Calculated properties

Calculations on NbNiGe [Pnma] with r2SCAN+rVV10 yield a density of states within about 0.4 eV of the Fermi energy of 0.586 states/eV per atom.
Calculations on LiCoIrSi [R3̄m] (2 + 2 superlattice) with r2SCAN+rVV10 yield a density of states within about 0.4 eV of the Fermi energy of 0.396 states/eV per atom.
Calculations on CuNiZn₂Ge [P2/c] (2 + 2 superlattice) with PBEsol yield a density of states within about 0.4 eV of the Fermi energy of 0.268 states/eV per atom, a VRH shear modulus G of 60.31 GPa, an isotropic Young's modulus in the Voigt–Reuss–Hill (VRH) scheme of 155.9 GPa, a ν (Hill average) of 0.293, a vL (polycrystal) of 5.119 km/s and a transverse sound velocity vt of the polycrystalline aggregate of 2.771 km/s.
Calculations on A15 Ta₃Sb with WC yield a density of states within about 0.4 eV of the Fermi energy of 0.552 states/eV per atom.
With WC, we obtain for ZrTiTe₂ [P6̄m2] (1 + 1 superlattice) a density of states within about 0.4 eV of the Fermi energy of 0.389 states/eV per atom.
Calculations on ZrScAl [P3m1] (4 + 4 superlattice) with r²SCAN yield a density of states within about 0.4 eV of the Fermi energy of 0.968 states/eV per atom.
With WC, we obtain for UNi₄Sn [F4̄3m] a density of states within about 0.4 eV of the Fermi energy of 1.842 states/eV per atom.
Calculations on Hf2CuPd [P4mm] (1 + 1 superlattice) with HSE06 yield a density of states within about 0.4 eV of the Fermi energy of 0.414 states/eV per atom.
With HSE06, we obtain for HfCu [P4/nmm] a density of states within about 0.4 eV of the Fermi energy of 0.433 states/eV per atom.
Calculations on RuPtCuAl₃ [Cmmm] (1 + 1 superlattice) with PBEsol yield a density of states within about 0.4 eV of the Fermi energy of 0.368 states/eV per atom.
Calculations on CaNiSnGe₂ [I4mm] with PBEsol yield a density of states within about 0.4 eV of the Fermi energy of 0.347 states/eV per atom.
With r2SCAN+SOC, we obtain for ζ-Ta4C3 [R-3m] a density of states within about 0.4 eV of the Fermi energy of 0.243 states/eV per atom.